First-principles data

formula; space group; theory; result
ZrWTaC3; P3m1; DFT (PBEsol); formation energy -0.52 eV/atom
PbMg2SeTe2; Imm2; DFT (r2SCAN); electron effective mass 0.57 m_e